Computed values

3C-silicon carbide / r2SCAN / ΔHf: -0.36 eV/atom; vs experiment: formation enthalpy -65.3 kJ/mol (β, cubic, 298 K)